Computed values

Calculations on the gas-phase silylation TiCl4 + Si2H6 → Ti(SiH3)Cl3 + SiH3Cl with ωB97M-V//ωB97X-D3(BJ) (remark: not checked against measurements) yield a reaction enthalpy ΔH_r (298 K) of 53.6 kJ mol⁻¹, a Gibbs free energy of reaction at 100 °C and 1 bar of 47.2 kJ mol⁻¹, a Gibbs free energy of reaction at 200 °C and 1 bar of 46.2 kJ mol⁻¹, a Gibbs free energy of reaction at 300 °C and 1 bar of 45.3 kJ mol⁻¹ and a Gibbs free energy of reaction at 400 °C and 1 bar of 44.5 kJ mol⁻¹. Calculations on CCHCHC on the (111) surface of rhodium precovered with 6.0 oxygen atoms per nm² (supercell area of 1.01 nm²) with rev-vdW-DF2 (remark: this method missed its lab check on clean surfaces) yield an energy of formation from CH4(g) and H2(g) of 4.85 eV and a ΔΔE_ads vs. clean surface (positive = weaker binding) of 0.88 eV. With PBE0-D3(BJ)//ωB97X-D3(BJ), we obtain for electron-attachment-induced dissociation of gaseous WS into W⁻ and a neutral sulfur atom (remark: not checked against measurements; includes a large, rough spin-orbit shift; a ground state's spin is unsure) a thermochemical reaction threshold ΔE(0 K) of 3.97 eV. Calculations on Zr4NiP in P4/mcc (r2SCAN-optimized geometry) with r2SCAN + SOC + Boltzmann transport with a constant mean free path (remark: not checked against measurements) yield a three-axis-averaged transverse orbital Δρ/ρ(0) at Bℓ = 100 T nm (ℓ the mean free path) of 5.2 %, a three-axis-averaged transverse orbital Δρ/ρ(0) at Bℓ = 1000 T nm (ℓ the mean free path) of 110 %, a relative resistivity change from orbital motion in a longitudinal magnetic field, averaged over three axes at Bℓ = 100 T nm of 1.9 % and a relative resistivity change from orbital motion in a longitudinal magnetic field, averaged over three axes at Bℓ = 1000 T nm of 26 %. With r2SCAN molecular dynamics, we obtain for one impact of a neutral 25 eV Ar atom on surface obtained by adding 10.2 Cl atoms per nm² to pristine Si(100) with tilted dimers in p(2×2) order (incident along the normal, aimed at a point 0.1 Å from the highest Si atom, on a line that passes 1.85 Å from Cl 1.0 Å above the top and 0.10 Å from Si at the top, slab at 0 K, depths below the host's highest atom, negative above it) (remark: one trajectory, not a mean) a depth z of the projectile 1.2 fs into the simulation of -4.20 Å, a depth z of the projectile 7.1 fs into the simulation of -3.55 Å, a depth z of the projectile 13.1 fs into the simulation of -2.90 Å, a depth z of the projectile 19.2 fs into the simulation of -2.26 Å, a depth z of the projectile 26.5 fs into the simulation of -1.63 Å and a depth z of the projectile 30.4 fs into the simulation of -1.42 Å. With GGA-PBEsol, we obtain for Rh_5 on clean GaN(10-10) (best structure from the search, no reaction with the substrate) (remark: the same calculation in r2SCAN+rVV10 missed its lab check; a larger cell may hold a lower, longer shape) an island binding energy per atom with respect to well-separated adatoms (> 0 if bound) of 1.15 eV, an energy to remove one atom from the cluster as an isolated adatom of 1.69 eV, an energy per atom relative to the bulk metal of 1.77 eV, a per-atom atomisation energy of the adsorbed cluster into gas-phase atoms, leaving the clean slab of 4.91 eV and a splitting energy into 3-atom + 2-atom adsorbed clusters of 1.49 eV. Calculations on the gas-phase DEA reaction CrOCl4 + e⁻ → CrOCl3⁻ + Cl with ωB97M-V//ωB97X-D3(BJ) (remark: not checked against measurements; far from the other functionals; spin-contaminated) yield a thermochemical reaction threshold ΔE(0 K) of -4.06 eV. With r2SCAN+rVV10 on r2SCAN geometries, we obtain for Au_i in amorphous As2Se3 (charge state q = +1, arithmetic mean over cells) (remark: the same calculation in r2SCAN missed its lab check; a learned potential made the glass; the guest binds to a flaw of the glass in some cells) a migration barrier over 10 Å from the lowest-energy site of 0.87 eV.